DFT results

Within PET-OMAD-S (machine-learned potential), substitutional N on the C site (site 2 of 2) in tetragonal Si₄C₃Ge in P-4m2, no. 115 (1-in-12 replacement) is found to have a substitution energy of -0.3 eV.
Within MACE-MPA-0 (machine-learned potential), tetragonal MnFeTe₂ in P-4m2, no. 115 (remark: doubtful: it includes the strain energy of another functional's geometry) is found to have a formation energy of -0.1 eV per atom.
rhombohedral CdInAlO₄(11-20) surface in R3m, no. 160 (t_film = 5.0 Å) was studied in DFT (PBE), where its calculated band gap equals 0.9 eV.
Within r2SCAN+rVV10, monoclinic ordered Si₀.₅Ge₀.₅(001) surface in C2/c, no. 15 (slab thickness 4.8 Å, H-passivated) is found to have a calculated smallest direct gap of 2.210 eV.
trigonal HfTa₂C₃ in P-3m1, no. 164 was studied in WC, where its density of states within about 0.2 eV of the Fermi level equals 0.271 states/eV per atom.
orthorhombic Ba₂SmCu₃O₇ in Pmmm, no. 47 was studied in DFT (PBEsol), where its density of states within about 0.4 eV of the Fermi level equals 0.660 states/eV per atom, its spin polarisation near the Fermi level equals 55.01 % and its largest spin moment on one atom equals 4.890 μB.
tetragonal Cs₂AgBiI₄Br₂ in I4/mmm, no. 139 was studied in PBE+D3(BJ), where its hole mass (harmonic mean over directions) equals 0.357 m_e and its highest zone-centre vibration of the computed cell equals 154.5 cm⁻¹.
A neutral N-site vacancy (next to 4 Hf and 2 Ti) in tetragonal ordered Hf₀.₅Ti₀.₅N in P4/mmm, no. 123 (32-atom host supercell) was studied in r2SCAN meta-GGA, where its density of states within about 0.4 eV of the Fermi level equals 0.414 states/eV per atom.
Within SevenNet-0 (machine-learned potential), GaAlAsP in Cm is found to have a formation energy of -0.5 eV per atom.
The (111) surface of cubic BaCl2 in Fm-3m (4.2 Å film) was studied in r2SCAN meta-GGA, where its surface energy equals 0.2 J/m².
As measured, GaAs (F-43m) has a surface energy of 0.87 J/m² ((110) face, fracture energy, fracture experiments). Within SevenNet-0 (machine-learned potential), wurtzite GaAs(10-10) surface in P6₃mc, no. 186 (t_film = 13.8 Å) is found to have a surface energy of 0.5 J/m².
Within DFT (PBE), monoclinic SnSi₅GeC₅ in Pm, no. 6 is found to have a density of states within about 0.4 eV of the Fermi level of 0.079 states/eV per atom.
Within DFT-LDA, a neutral Mo-site vacancy (next to 6 Se) in a sheet of WMo₂S₂Se₄ (27-atom host supercell) (remark: doubtful) is found to have a work function of 5.4 eV.
δ-TiH₂(110) surface in Fm-3m, no. 225 (t_film = 14.1 Å) was studied in r2SCAN meta-GGA, where its work function equals 3.1 eV.
Within PBE+D3, orthorhombic ordered AlP₀.₇₅As₀.₂₅ in Amm2, no. 38 is found to have a hole mass (harmonic mean over directions) of 0.311 m_e.
monoclinic InGa₂As₂Sb in Cm, no. 8 (biaxially strained by -1% in the ordered crystal's own (001) plane) was studied in DFT (PBE), where its calculated gap between filled and empty levels equals 0.000 eV.